| Formula | Symmetry | System | Method | Remark | Result | experimental value |
|---|---|---|---|---|---|---|
| Y6In5Ga | Cmmm | (010) surface, 15.6 Å film | r2SCAN+D3(BJ)-ATM+SOC | - | E_vac − EF 3.82 eV | - |
| Ra₂PdO₃ | Immm, orthorhombic | (001) face, t_film = 13.5 Å | r2SCAN | - | calculated electronic band gap 0.26 eV | - |
| Au₅AgGa | P4/mmm, tetragonal | neutral Au vacancy (V(Au)) (12-fold site), pure-element reservoirs, 28-atom supercell | LDA | doubtful: it includes the strain energy of another functional's geometry | E_form 1.50 eV | - |
| RbGeSbBr₆ | P312, trigonal | neutral F interstitial defect (Fᵢ), supercell size: 27 atoms | HSE06 | doubtful | M_tot per cell 1 μB | - |
| Mg8Cd8S4AsTe11 | C2 | - | BEEF-vdW | - | maximum spin magnetic moment on a single atom 0.274 μB | - |
| Sr₂IrN₂ | I4/mmm, tetragonal | (001) face, t_film = 18.6 Å | PBEsol | - | surface formation energy 0.75 J m⁻² | - |
| Rb₂K₂BeAs₂ | R-3m, rhombohedral | - | PBEsol | - | calculated smallest valence-to-conduction band gap at the same k-point 0.855 eV | - |
| Ti₄PdPt₃ | Fmm2, orthorhombic | - | r2SCAN | - | mean interatomic distance between palladium and its 12 nearest neighbouring atoms 2.797 Å | - |
| NbTi₂Te₆ | C2/m, monoclinic | ultrathin sheet, 2-layer-thick film | LDA | - | near-Fermi-level density of states (DOS, window half-width ≈ 0.2 eV) 0.631 states/eV per atom | - |
| B2 ruthenium monoaluminide | - | - | SCAN | - | near-Fermi-level density of states (DOS, window half-width ≈ 0.4 eV) 0.724 states/eV per atom | - |
| Ti3IrRh2 | P4/mmm | - | r2SCAN+D3(BJ) | - | near-Fermi-level density of states (DOS, window half-width ≈ 0.4 eV) 0.959 states/eV per atom | - |
| NaCl-type indium(II) selenide | - | (001) face, t_film = 17.4 Å | TASK | - | near-Fermi-level density of states (DOS, window half-width ≈ 0.2 eV) 0.386 states/eV per atom | - |
| ordered Ge₀.₂Si₀.₈ | I4₁/a, tetragonal | - | HSE06 | - | calculated largest spacing between adjacent energy levels near the Fermi level 1.108 eV; calculated electronic gap between occupied and empty levels 1.108 eV | Ge0.2Si0.8 (alloy, amorphous): optical gap = 1.62 eV (film, hydrogenated (a-Si1-xGex:H), glow discharge) |
| dicopper tin trisulfide | Imm2, orthorhombic | (010) face, t_film = 22.8 Å | PBEsol | - | E_vac − E_CBM 4.77 eV | - |
| La₃Ir₂ | R-3, rhombohedral | Sr on the La site (Sr(La)) (10-fold site), 11.1% Sr substitution | HISS+SOC | - | near-Fermi-level density of states (DOS, window half-width ≈ 0.4 eV) 0.518 states/eV per atom | - |
| MgInSnBi | P4mm, tetragonal | (110) face, t_film = 14.6 Å | LDA | doubtful | near-Fermi-level density of states (DOS, window half-width ≈ 0.2 eV) 0.419 states/eV per atom | - |